Simulation summary

According to DFT (PBEsol), hexagonal Sr3PdSn3Bi2 in P-62m has a lowest zone-centre optic mode frequency (negative when imaginary) of 35.27 cm⁻¹.